Crystal & Functional & Remark & Log10 of the high-pressure rate constant in s⁻¹ (200 °C) & Log10 of the high-pressure rate constant in s⁻¹ (300 °C) & Log10 of the high-pressure rate constant in s⁻¹ (400 °C) \\
\hline
gas-phase reaction Bi(NEtMe)3 → BiH(NEtMe)2 + MeN=CHMe & transition-state theory on CCSD(T)//PBE0-D3(BJ) & not checked against measurements & -8.2 & -4.4 & -1.8 \\
gas-phase reaction SnH3(NHMe) → SnH2 + MeNH2 & transition-state theory on r2SCAN-D4//PBE0-D3(BJ) & not checked against measurements & -6.1 & -2.7 & -0.3 \\
the gas-phase reaction SiH3(CF3) → SiH2 + CHF3 & transition-state theory on r2SCAN-D4//PBE0-D3(BJ) & not checked against measurements & -17.4 & -12.0 & -8.2 \\
gas-phase reaction InH2I → InH + HI & transition-state theory on r2SCAN-D4//PBE0-D3(BJ) & not checked against measurements; the saddle lies below the separated products & -3.0 & -0.1 & 1.9 \\
gas-phase reaction BiH2Ph → BiH + C6H6 & transition-state theory on ωB97M-V//PBE0-D3(BJ) & not checked against measurements; the products need a change of spin & -1.2 & 1.3 & 3.1 \\
gas-phase reaction TaF4(NHMe) → TaHF4 + HN=CH2 & transition-state theory on ωB97M(2)//PBE0-D3(BJ) & not checked against measurements; the saddle lies below the separated products & -9.2 & -5.3 & -2.6 \\
the gas-phase reaction SiMe3(OiPr) → SiMe3(OH) + propene & transition-state theory on CCSD(T)//PBE0-D3(BJ) & not checked against measurements & -15.5 & -10.3 & -6.7 \\
gas-phase reaction Hf(tBu)4 → HfH(tBu)3 + Me2C=CH2 & transition-state theory on ωB97M-V//PBE0-D3(BJ) & not checked against measurements & -3.9 & -0.9 & 1.3 \\
gas-phase reaction BH2F → BH + HF & transition-state theory on PBE0-D3(BJ) & not checked against measurements; the saddle lies below the separated products & -39.1 & -29.7 & -23.1 \\